| compound | system | functional | remark | harmonic wavenumber [cm-1] |
|---|---|---|---|---|
| OH-terminated α-cristobalite SiO2(101) with 4.9 single Si-OH groups per nm² | band of the Hf-O stretch of OH bonded to Hf (mixed with the bend of OH bonded to Hf; one mode per cell) at the reacting site before the step O-HfCl(OH)2* + H2O → O-Hf(OH)3* + HCl (earlier: HfCl4 binds at O-H and loses Cl as HCl, then H2O replaces the grafted group's Cl with OH, releasing HCl (twice)), cell area 1.6 nm² | r2SCAN+rVV10 | such values missed their lab check in r2SCAN+rVV10 | 637 |